DFT results

According to G0W0+BSE, monoclinic Cl₂HfI₄K₂ [C2/m] (under uniaxial strain of +1.2% in the [001] direction) has a ground-state direct-exciton binding energy of 1.017 eV, a lowest dipole-allowed exciton energy of 3.528 eV and a n at 589 nm including e–h interaction of 1.970.

According to DFT-PBEsol, trigonal Hg₃SSeTe [P3m1] has a calculated density of 7.902 g/cm³, an avg. NN distance r_NN of 2.626 Å, a unit cell dimension a of 4.359 Å, a c-axis lattice parameter of 10.73 Å and a mean bond length between the Hg site and its 4 nearest neighbours of 2.678 Å.